Computed values

Within r2SCAN, Co solute at the Σ17(410)[001] STGB in fcc Cu (Cu-site substitution, solute areal density 1.26 nm⁻²) is found to have a minimum Co-Cu internuclear distance of 2.59 Å, a Bader charge q_B of the Co impurity of 0.32 e, a grain boundary expansion relative to the clean boundary, measured along the boundary normal of 0.00 Å and a m_Co, magnetic moment of the Co solute of 1.99 μB.